KEuO2 (R-3m): calculated and measured properties

Lattice constant c: calculated: PBEsol 18.45 Å | experiment: 18.58 Å (α-NaFeO2 type, X-ray powder diffraction)
Lattice constant a: calculated: PBEsol 3.523 Å | experiment: 3.53 Å (α-NaFeO2 type, X-ray powder diffraction)
Density: calculated: PBEsol 5.605 g/cm³; r²SCAN 5.49 g/cm³; HSE06 5.49 g/cm³ | experiment: 5.47 g/cm³ (α-NaFeO2 type, powder, directly measured, not X-ray density)